the reaction GeF(NH2)(g) → Ge(NH2)(g) + F(g) was studied in r²SCAN-D4//ωB97X-D3(BJ) (remark: not checked against measurements), where its dissociation energy at 0 K equals 5.49 eV. the splitting of adsorbed Al(N(CH3)2)Cl2 into surface-bound Al(N(CH3)2)Cl and one chlorine adatom on the Al/Sc-terminated (111) face of Al3Sc was studied in rev-vdW-DF2 (remark: this method puts whole depositions too far uphill), where its ΔE of reaction with adsorbates at infinite separation equals -0.05 eV. Within PBE0-D3(BJ)//ωB97X-D3(BJ), the gas-phase dissociative ionization e⁻ + ZrCpCl3 → ZrCl3 + Cp⁺ + 2 e⁻ (remark: not checked against measurements) is found to have a thermochemical threshold Eth(0 K) of 12.42 eV. the Al-terminated θ-CuAl2(001) surface with one Al atom at 2.3 Å depth replaced by Cu was studied in rev-vdW-DF2 (remark: this method missed its lab check on pure metals), where its reaction energy ΔE for host + Cu(s) → Cu-substituted host + Al(s) equals 0.25 eV and its ΔE_seg (this site minus the equivalent site at 4.7 Å depth) equals -0.05 eV. Within rev-vdW-DF2//r²SCAN+rVV10, the reaction O-H* + Hf(MeCp)2Me2 → O-Hf(MeCp)2Me* + CH4 (Hf(MeCp)2Me2 = dimethylbis(methylcyclopentadienyl)hafnium) at a full inhibitor layer of bis(dimethylamino)dimethylsilane (bound by SiMe2(NMe2)2 + H* → SiC4H12N* + C2H7N; 1.7 per nm²) on amorphous HfO2 with 6.7 OH per nm² (1.19 nm² cell) (remark: not checked against measurements; one patch of a glass that a learned potential made) is found to have a transition-state energy relative to the separated reactants of 1.31 eV, a shift of the transition-state energy by the inhibitor, inhibited less uninhibited surface, each at its best site of 1.59 eV, a final-state energy with products adsorbed, relative to reactants at infinite separation of -1.20 eV and a reaction energy including product desorption, relative to the separated reactants of -0.99 eV. La-substituted wurtzite GaN (33.3% cation-site substitution) ((0001) film at -1% biaxial strain, one quasi-random Ga32La16N48 cell) was studied in PBEsol (remark: not checked against measurements), where its ε⊥^S (static, E ⊥ c) equals 18.72 and its εzz (static, z ∥ c) at constant strain equals 20.67. the +2 charge state of the peroxide created when holes self-trap in amorphous 1:4:1 In-Ga-Zn oxide (on atoms within a few Å of an O site at the top of the valence band, originally bonded to Ga at 1.90 Å, Zn at 1.91 Å, Zn at 1.98 Å) was studied in r2SCAN (remark: a learned potential made the glass; not checked against measurements, and a related check on crystals missed; one site in one model; includes a lasting rearrangement of the glass; the holes would rather be in the valence band), where its (2+/0) defect level below the bottom of the conduction band equals 2.18 eV and its (2+/0) defect level above the top of the valence band equals -0.21 eV. One Kr atom in SiCO glass without hydrogen (carbon content 9 at.%, represented by Si42C10O64) was studied in r²SCAN on r²SCAN+rVV10 geometries (remark: not checked against measurements; the glass is a bond-switching model), where its median percolation barrier for permeation through 5 glass cells, each measured from the free gas equals 1.63 eV and its migration barrier from the lowest-energy site to the highest saddle point on the most favorable path through the glass, median across 5 simulation cells equals 1.73 eV.